- Mo (bcc)–VSi$_2$ (C40) heterojunction with (110)/(0001) interface planes, bottom-to-top order, 10:4 surface-cell match, maximum strain 0.8%, 4° twist between close-packed rows of successive crystals: LAK + Landauer transport (remark: the same calculation in r2SCAN missed its lab check on sharp joins of pure metals; an idealized interface) specific resistance 2.69 fΩ m², mean electron reflection probability (incident from the lower Mo) 79.5 %, mean electron reflection probability (incident from the upper VSi2) 43.1 %, Landauer conductance per area 0.2275 ×10¹⁵ S/m²